Computed values

c-BP, vanadium substituting for B / DFT-r2SCAN / QTAIM charge of the V atom with the defect in the +1 charge state: 1.19 e / QTAIM charge of the V atom with the defect in the 0 charge state: 1.12 e
tetragonal MgF<sub>2</sub>, vanadium substituting for Mg / DFT-r2SCAN / QTAIM charge of the V atom with the defect in the +2 charge state: 2.45 e / QTAIM charge of the V atom with the defect in the +1 charge state: 2.13 e / QTAIM charge of the V atom with the defect in the 0 charge state: 1.61 e